DFT results

compound & space group & case & method & remark & A_iso(¹⁹³Ir) [MHz] \\
\hline
cubic C & Fd-3m & substitutional Ir dopant (IrC), charge 0, spin 1/2, about C3v symmetry, nucleus: Ir with 12 C at 1.84 to 2.58 Å, part of the defect and with the most spin & PBEsol on HSE06 geometries & transition-metal guests' couplings missed their lab check; much of the isotropic part may be the PAW potential's error; the PAW potential made test molecules' isotropic parts too large; the orbital term is left out, and may be large; the isotropic part lacks core polarization & 20.6 \\
tetragonal SrTiO3 & I4/mcm & Ir-on-Ti substitution (IrTi), charge +1, spin 1, about C1 symmetry, nucleus: Ir with 6 O at 1.88 to 1.98 Å, part of the defect and with the most spin & PBEsol on HSE06 geometries & transition-metal guests' couplings missed their lab check; much of the isotropic part may be the PAW potential's error; the PAW potential made test molecules' isotropic parts too large; some of the distortion may be the host's own; the orbital term is left out, and may be large; the isotropic part lacks core polarization & -47.0 \\